{"formula": "rhombohedral Ca1 Ge2 P2", "sg": "R-3m, No. 166", "xc": "r2SCAN+rVV10", "overall nucleus-to-nucleus thickness of the 2D sheet [Å]": 6.31, "relaxation strain of the exfoliated layer [%]": -2.5, "basal spacing of the crystal [Å]": 8.12, "distance of closest approach between atoms of different layers [Å]": 2.99}
{"formula": "orthorhombic Cs1 Li1 O1", "sg": "Cmce, No. 64", "xc": "r2SCAN+rVV10", "overall nucleus-to-nucleus thickness of the 2D sheet [Å]": 3.63, "basal spacing of the crystal [Å]": 5.54, "distance of closest approach between atoms of different layers [Å]": 3.80}
{"formula": "triclinic As1 Ba1 F1 Se2", "sg": "P-1, No. 2", "xc": "r2SCAN+rVV10", "overall nucleus-to-nucleus thickness of the 2D sheet [Å]": 10.49, "basal spacing of the crystal [Å]": 13.40, "distance of closest approach between atoms of different layers [Å]": 3.54}
{"formula": "monoclinic Ni2 Te3 Zr1", "sg": "P21/m, No. 11", "xc": "r2SCAN+rVV10", "overall nucleus-to-nucleus thickness of the 2D sheet [Å]": 3.82, "basal spacing of the crystal [Å]": 6.68, "distance of closest approach between atoms of different layers [Å]": 3.84}
{"formula": "Nb3VS8", "sg": "R-3m", "xc": "r2SCAN+rVV10", "overall nucleus-to-nucleus thickness of the 2D sheet [Å]": 3.05, "relaxation strain of the exfoliated layer [%]": 0.0, "basal spacing of the crystal [Å]": 6.02, "distance of closest approach between atoms of different layers [Å]": 3.57}
{"formula": "orthorhombic lead selenide (PbSe)", "sg": "Cmcm, No. 63", "xc": "r2SCAN+rVV10", "overall nucleus-to-nucleus thickness of the 2D sheet [Å]": 2.82, "basal spacing of the crystal [Å]": 6.00, "distance of closest approach between atoms of different layers [Å]": 3.79}
{"formula": "MoO3", "sg": "Pc", "xc": "r2SCAN+rVV10", "overall nucleus-to-nucleus thickness of the 2D sheet [Å]": 6.54, "basal spacing of the crystal [Å]": 7.74, "distance of closest approach between atoms of different layers [Å]": 2.81}
{"formula": "monoclinic Ca1 Cl4 Mg1", "sg": "P2/m, No. 10", "xc": "r2SCAN+rVV10", "overall nucleus-to-nucleus thickness of the 2D sheet [Å]": 2.83, "relaxation strain of the exfoliated layer [%]": 0.0, "basal spacing of the crystal [Å]": 5.81, "distance of closest approach between atoms of different layers [Å]": 3.64}
{"formula": "trigonal chromium diselenide (CrSe2)", "sg": "P-3m1, No. 164", "xc": "r2SCAN+rVV10", "overall nucleus-to-nucleus thickness of the 2D sheet [Å]": 3.01, "basal spacing of the crystal [Å]": 5.67, "distance of closest approach between atoms of different layers [Å]": 3.46}
{"formula": "triclinic C22H28MnN4O6", "sg": "P-1, No. 2", "xc": "r2SCAN+rVV10", "overall nucleus-to-nucleus thickness of the 2D sheet [Å]": 5.53, "basal spacing of the crystal [Å]": 4.98, "distance of closest approach between atoms of different layers [Å]": 1.76}
{"formula": "hexagonal Ni1 Sr1", "sg": "P63/mmc, No. 194", "xc": "r2SCAN+rVV10", "overall nucleus-to-nucleus thickness of the 2D sheet [Å]": 3.88, "relaxation strain of the exfoliated layer [%]": 1.3, "basal spacing of the crystal [Å]": 7.92, "distance of closest approach between atoms of different layers [Å]": 4.56}
{"formula": "CoNb2Se4S2", "sg": "C2/m", "xc": "r2SCAN+rVV10", "overall nucleus-to-nucleus thickness of the 2D sheet [Å]": 3.41, "basal spacing of the crystal [Å]": 6.09, "distance of closest approach between atoms of different layers [Å]": 3.54}
{"formula": "VOBrCl", "sg": "C2", "xc": "r2SCAN+U+rVV10", "overall nucleus-to-nucleus thickness of the 2D sheet [Å]": 3.52, "basal spacing of the crystal [Å]": 6.13, "distance of closest approach between atoms of different layers [Å]": 3.71}
{"formula": "rhombohedral Br2 Mg2 Se1", "sg": "R-3m, No. 166", "xc": "r2SCAN+rVV10", "overall nucleus-to-nucleus thickness of the 2D sheet [Å]": 6.15, "relaxation strain of the exfoliated layer [%]": 0.0, "basal spacing of the crystal [Å]": 9.39, "distance of closest approach between atoms of different layers [Å]": 3.93}
{"formula": "trigonal palladium dioxide (PdO2)", "sg": "P-3m1, No. 164", "xc": "r2SCAN+rVV10", "overall nucleus-to-nucleus thickness of the 2D sheet [Å]": 1.96, "relaxation strain of the exfoliated layer [%]": -0.5, "basal spacing of the crystal [Å]": 4.14, "distance of closest approach between atoms of different layers [Å]": 2.82}
{"formula": "GeSi2As3", "sg": "C2/m", "xc": "r2SCAN+rVV10", "overall nucleus-to-nucleus thickness of the 2D sheet [Å]": 4.91, "basal spacing of the crystal [Å]": 7.01, "distance of closest approach between atoms of different layers [Å]": 3.64}
{"formula": "monoclinic Cd1 Cl6 Mg2", "sg": "C2/m, No. 12", "xc": "r2SCAN+rVV10", "overall nucleus-to-nucleus thickness of the 2D sheet [Å]": 2.86, "relaxation strain of the exfoliated layer [%]": 0.0, "basal spacing of the crystal [Å]": 5.85, "distance of closest approach between atoms of different layers [Å]": 3.58}
{"formula": "orthorhombic ferric oxyhydroxide (FeO(OH))", "sg": "Cmc21, No. 36", "xc": "r2SCAN+U+rVV10", "overall nucleus-to-nucleus thickness of the 2D sheet [Å]": 5.56, "basal spacing of the crystal [Å]": 6.19, "distance of closest approach between atoms of different layers [Å]": 1.62}
{"formula": "monoclinic C4H6O6Zn", "sg": "P21/c, No. 14", "xc": "r2SCAN+rVV10", "overall nucleus-to-nucleus thickness of the 2D sheet [Å]": 4.25, "basal spacing of the crystal [Å]": 5.08, "distance of closest approach between atoms of different layers [Å]": 1.61}
{"formula": "orthorhombic platinum tetrafluoride (PtF4)", "sg": "Cmce, No. 64", "xc": "r2SCAN+rVV10", "overall nucleus-to-nucleus thickness of the 2D sheet [Å]": 2.85, "basal spacing of the crystal [Å]": 4.65, "distance of closest approach between atoms of different layers [Å]": 2.72}
{"formula": "rhombohedral Co3 Mn1 O8", "sg": "R-3m, No. 166", "xc": "r2SCAN+U+rVV10", "overall nucleus-to-nucleus thickness of the 2D sheet [Å]": 1.89, "relaxation strain of the exfoliated layer [%]": -0.2, "basal spacing of the crystal [Å]": 4.38, "distance of closest approach between atoms of different layers [Å]": 2.97}
{"formula": "AsP3", "sg": "Pm", "xc": "r2SCAN+rVV10", "overall nucleus-to-nucleus thickness of the 2D sheet [Å]": 1.33, "basal spacing of the crystal [Å]": 3.29, "distance of closest approach between atoms of different layers [Å]": 2.83}
{"formula": "triclinic C14H16N2O8Zn", "sg": "P-1, No. 2", "xc": "r2SCAN+rVV10", "overall nucleus-to-nucleus thickness of the 2D sheet [Å]": 5.35, "basal spacing of the crystal [Å]": 5.11, "distance of closest approach between atoms of different layers [Å]": 1.74}
{"formula": "monoclinic Cu1 F6 Ga1", "sg": "C2/m, No. 12", "xc": "r2SCAN+rVV10", "overall nucleus-to-nucleus thickness of the 2D sheet [Å]": 2.46, "basal spacing of the crystal [Å]": 4.13, "distance of closest approach between atoms of different layers [Å]": 2.89}
{"formula": "monoclinic Ba1 Ir2 Sr3", "sg": "C2/m, No. 12", "xc": "r2SCAN+rVV10", "overall nucleus-to-nucleus thickness of the 2D sheet [Å]": 5.26, "basal spacing of the crystal [Å]": 8.25, "distance of closest approach between atoms of different layers [Å]": 4.11}
{"formula": "rhombohedral Au2 Bi4 Ni1", "sg": "R-3m, No. 166", "xc": "r2SCAN+rVV10", "overall nucleus-to-nucleus thickness of the 2D sheet [Å]": 8.44, "relaxation strain of the exfoliated layer [%]": 1.0, "basal spacing of the crystal [Å]": 11.36, "distance of closest approach between atoms of different layers [Å]": 3.49}
{"formula": "ZnNiTe", "sg": "R3m", "xc": "r2SCAN+rVV10", "overall nucleus-to-nucleus thickness of the 2D sheet [Å]": 4.98, "relaxation strain of the exfoliated layer [%]": 0.0, "basal spacing of the crystal [Å]": 8.22, "distance of closest approach between atoms of different layers [Å]": 3.98}
{"formula": "rhombohedral Ca1 Ga1 Ni1 Sr1", "sg": "R3m, No. 160", "xc": "r2SCAN+rVV10", "overall nucleus-to-nucleus thickness of the 2D sheet [Å]": 3.75, "relaxation strain of the exfoliated layer [%]": 1.8, "basal spacing of the crystal [Å]": 7.71, "distance of closest approach between atoms of different layers [Å]": 4.43}
{"formula": "CrMoTe4", "sg": "P1", "xc": "r2SCAN+rVV10", "overall nucleus-to-nucleus thickness of the 2D sheet [Å]": 3.89, "basal spacing of the crystal [Å]": 6.53, "distance of closest approach between atoms of different layers [Å]": 3.63}
{"formula": "TiTaSe4", "sg": "P2/m", "xc": "r2SCAN+rVV10", "overall nucleus-to-nucleus thickness of the 2D sheet [Å]": 3.19, "relaxation strain of the exfoliated layer [%]": 0.0, "basal spacing of the crystal [Å]": 6.36, "distance of closest approach between atoms of different layers [Å]": 3.76}
{"formula": "C8H10Cd2N4O10S", "sg": "P-1", "xc": "r2SCAN+rVV10", "overall nucleus-to-nucleus thickness of the 2D sheet [Å]": 9.14, "basal spacing of the crystal [Å]": 8.50, "distance of closest approach between atoms of different layers [Å]": 1.72}
{"formula": "IrWTe4", "sg": "Cm", "xc": "r2SCAN+rVV10", "overall nucleus-to-nucleus thickness of the 2D sheet [Å]": 3.79, "basal spacing of the crystal [Å]": 6.73, "distance of closest approach between atoms of different layers [Å]": 3.91}